| Formula | System | Functional | Remark | Lower limit of log10 of the uptake-rate ratio Cu(111)/SiO2 at 150 °C | Lower limit of log10 of the uptake-rate ratio Cu(111)/SiO2 at 250 °C | Lower limit of log10 of the uptake-rate ratio Cu(111)/SiO2 at 350 °C | Upper limit of log10 of the uptake rate on Cu(111) over that on SiO2 at 150 °C | Upper limit of log10 of the uptake rate on Cu(111) over that on SiO2 at 250 °C | Upper limit of log10 of the uptake rate on Cu(111) over that on SiO2 at 350 °C |
|---|---|---|---|---|---|---|---|---|---|
| bare Cu(111) versus amorphous SiO2 with 4.1 OH per nm² | initial uptake of RuO4 after the inhibitor pyrrole (100 Pa; a full layer wherever it stays), precursor at 10 Pa | transition-state theory on optB88-vdW//r2SCAN+rVV10 (no better than guessing on published processes) | r2SCAN+rVV10 missed its lab check on sticking probabilities; first steps on ideal surfaces, not a film's selectivity; one patch of a glass that a learned potential made; the limits are for a further step that takes 1 s or no time; the slab has a lower form; this approach missed its lab check on selectivity; uptake on Cu(111) is rough; uptake on SiO2 is rough | 10.1 | 9.0 | 8.2 | 22.2 | 21.1 | 20.3 |